Computed values

| Crystal | Theory | Remark | Standard deviation over sites of the transition level (+1/-1) [eV] | Standard deviation over sites of the transition level (+1/-1, after any downhill hop at each charge) [eV] |
|---|---|---|---|---|
| interstitial H in amorphous In-Zn oxide (In:Zn = 5:1) | HSE06 (relaxed in HSE06) | a learned potential made the glass; not checked against measurements; the RPA puts such levels lower in energy; some of its traps are shallow in r2SCAN, and may ionise in a larger cell | 0.22 | 0.21 |